DFT results

Q: What does r2SCAN+rVV10 give for the reaction [C2H3O2]* + HfCp2Cl2 → Cl* + [C2H3O2]Hf(C5H5)2Cl (HfCp2Cl2 = dichlorobis(cyclopentadienyl)hafnium) at a full inhibitor layer of acetic acid (bound by AcOH + OH* → C2H3O2* + H2O; 3.4 per nm²), less one molecule per cell, on a-SiO₂ with a surface OH coverage of 4.1 per nm² (1.45 nm² cell) (remark: one patch of a glass that a learned potential made; the slab has a lower form)?
A: The Bader net atomic charge of the reacting Si at the saddle point is 3.25 e, the Bader net atomic charge of the reacting O at the saddle point is -1.31 e, the Bader net atomic charge of the reacting Hf at the saddle point is 2.30 e and the Bader net atomic charge of the reacting Cl at the saddle point is -0.74 e.

Task: estimate the r2SCAN+rVV10 result for the reaction [C2F3O2]* + Hf(NMe2)4 → NMe2* + [C2F3O2]Hf(NMe2)3 (Hf(NMe2)4 = tetrakis(dimethylamido)hafnium) at a full inhibitor layer of CF3COOH (bound by CF3COOH + NH2* → C2O2F3* + NH3; 3.4 per nm²) on amorphous Si₃N₄, surface groups: 4.3 NH₂/nm² + 4.3 NH/nm² (1.16 nm² cell) (remark: an unconfirmed saddle; one patch of a glass that a learned potential made; the slab has a lower form).
Answer: Bader net atomic charge of the reacting Si at the saddle point 3.05 e, Bader net atomic charge of the reacting O at the saddle point -1.39 e, Bader net atomic charge of the reacting Hf at the saddle point 2.39 e and Bader net atomic charge of the reacting N at the saddle point -1.18 e